First-principles data

Q: What does RPBE-D3//r2SCAN+rVV10 give for Ta(NMe2)5 adsorbed on dried amorphous SiO2, with strained, exposed Si and 1.4 free OH per nm² (coverage 0.69 per nm², reacted: split into TaC8H24N4 (on O) and C2H6N (on Si), 1 Ta-N bond opened) (remark: the same calculation in r2SCAN+rVV10 missed its lab check; one small patch, and a learned potential made the glass; the surface is metastable, as it has a lower form; other products may be lower)?
A: The adsorption energy with surface reaction, referenced to the gas-phase molecule (exothermic negative) is -3.50 eV.